Crystal; Symmetry; Case; Theory; Result
ZrMoS4; No. 65; external pressure of 3 GPa; TPSS; average DOS within approximately ±0.2 eV of the Fermi level 0.741 states/eV per atom
SnAu6Ge; No. 25; under biaxial strain of -2.4% in the (001) plane; PBEsol; "average DOS within approximately ±0.2 eV of the Fermi level 0.301 states/eV per atom; average in-plane stress (tensile positive) -2.434 GPa"
Ru2NbMo; No. 139; [001]–[110] shear strain: +5.4%; r²SCAN; "average DOS within approximately ±0.2 eV of the Fermi level 1.199 states/eV per atom; mean Fermi velocity ⟨vF⟩ 4.312 10⁵ m/s; strain energy per atom 13.89 meV atom⁻¹; stress in shear 5.291 GPa"
MoSnS2Se2; No. 156; -; LDA (VWN); average DOS within approximately ±0.2 eV of the Fermi level 0.265 states/eV per atom